Computed values

zinc-blende GaP [F-43m], K on Ga's site
functional: DD-RSH-CAM
zero-phonon transition energy for hole capture by the q = -2 defect: 1.30 eV
relaxation energy for hole capture in charge state -2: 0.38 eV
mean phonon energy ħω for hole capture at q = -2: 23 meV
lower-bound estimate of the Huang–Rhys parameter S for hole trapping in charge state -2: 16.6
classical activation energy for non-radiative capture of a hole by the defect with charge -2: 0.55 eV
luminescence band maximum for radiative capture of a hole by the defect with charge -2: 0.92 eV

1T-HfS2 [P-3m1], Au on Hf's site
functional: r2SCAN+rVV10 with HSE06 band edges
remark: a charge may not be stable
ZPL position for electron capture by a center of charge 0: 1.15 eV
lattice reorganization energy λ (e⁻ capture, initial q = 0): 0.55 eV
⟨ħω⟩ (e⁻ capture, initial q = 0): 24 meV
S (Huang–Rhys, lower bound) for e⁻ capture at q = 0: 23.1
classical nonradiative multiphonon (NMP) barrier for electron capture in charge state 0: 0.16 eV
emission linewidth at 300 K for electron capture by the 0 charge state: 0.41 eV

Ga3AlP4 [P-43m], I_P center, chemically ordered alloy
functional: r2SCAN with HSE06 band edges
zero-phonon transition energy for hole capture by the q = 0 defect: 1.64 eV
relaxation energy for hole capture in charge state 0: 0.27 eV
mean phonon energy ħω for hole capture at q = 0: 22 meV
lower-bound estimate of the Huang–Rhys parameter S for hole trapping in charge state 0: 12.6
classical activation energy for non-radiative capture of a hole by the defect with charge 0: 1.71 eV
emission FWHM at 300 K for hole capture in charge state 0: 0.29 eV

zinc blende ZnSe [F-43m], Pt_i center
functional: r2SCAN with HSE06 band edges
remark: a lower state may be missing
ZPL position for electron capture by a center of charge +1: 1.80 eV
lattice reorganization energy λ (e⁻ capture, initial q = +1): 0.23 eV
⟨ħω⟩ (e⁻ capture, initial q = +1): 26 meV
S (Huang–Rhys, lower bound) for e⁻ capture at q = +1: 9.0
classical nonradiative multiphonon (NMP) barrier for electron capture in charge state +1: 2.68 eV
emission linewidth at 300 K for electron capture by the +1 charge state: 0.27 eV

cubic zinc(II) sulfide, Pt_Zn center
functional: DD-RSH-CAM
remark: a charge may not be stable
zero-phonon transition energy for hole capture by the q = -1 defect: 2.40 eV
relaxation energy for hole capture in charge state -1: 0.73 eV
mean phonon energy ħω for hole capture at q = -1: 19 meV
lower-bound estimate of the Huang–Rhys parameter S for hole trapping in charge state -1: 37.3
classical activation energy for non-radiative capture of a hole by the defect with charge -1: 0.97 eV
luminescence band maximum for radiative capture of a hole by the defect with charge -1: 1.67 eV

MgZn3Se4 [P-43m], Sn_Mg center, chemically ordered alloy
functional: DD-RSH-CAM
zero-phonon transition energy for hole capture by the q = +1 defect: 1.88 eV
relaxation energy for hole capture in charge state +1: 0.61 eV
mean phonon energy ħω for hole capture at q = +1: 22 meV
lower-bound estimate of the Huang–Rhys parameter S for hole trapping in charge state +1: 27.2
classical activation energy for non-radiative capture of a hole by the defect with charge +1: 0.66 eV
luminescence band maximum for radiative capture of a hole by the defect with charge +1: 1.27 eV

silicon carbodiimide nitride (Si2CN4) [Aea2], Pd_i center
functional: HSE
remark: a lower state may be missing; this method missed its lab check on levels
ZPL position for electron capture by a center of charge +1: 3.40 eV
lattice reorganization energy λ (e⁻ capture, initial q = +1): 1.30 eV
⟨ħω⟩ (e⁻ capture, initial q = +1): 72 meV
classical nonradiative multiphonon (NMP) barrier for electron capture in charge state +1: 0.85 eV
PL peak position for radiative electron capture by the +1 charge state: 2.11 eV
emission linewidth at 300 K for electron capture by the +1 charge state: 0.76 eV

InAl3P4 [P-43m], Au_In center, chemically ordered alloy
functional: r2SCAN with HSE06 band edges
ZPL position for electron capture by a center of charge 0: 1.37 eV
lattice reorganization energy λ (e⁻ capture, initial q = 0): 0.18 eV
⟨ħω⟩ (e⁻ capture, initial q = 0): 38 meV
S (Huang–Rhys, lower bound) for e⁻ capture at q = 0: 4.7
classical nonradiative multiphonon (NMP) barrier for electron capture in charge state 0: 1.95 eV
emission linewidth at 300 K for electron capture by the 0 charge state: 0.25 eV

B-Nb2O5 [C2/c], B on Nb's site
functional: r2SCAN with HSE06 band edges
ZPL position for electron capture by a center of charge +2: 2.33 eV

stibnite antimony(III) sulfide [Pnma], Ta_Sb center, 4c site, 5-fold coordinated by sulfur, average site–S distance 2.70 Å
functional: DD-RSH-CAM
remark: a lower state may be missing
zero-phonon transition energy for hole capture by the q = +1 defect: 1.31 eV
relaxation energy for hole capture in charge state +1: 0.34 eV
mean phonon energy ħω for hole capture at q = +1: 25 meV
lower-bound estimate of the Huang–Rhys parameter S for hole trapping in charge state +1: 13.4
classical activation energy for non-radiative capture of a hole by the defect with charge +1: 0.70 eV
luminescence band maximum for radiative capture of a hole by the defect with charge +1: 0.97 eV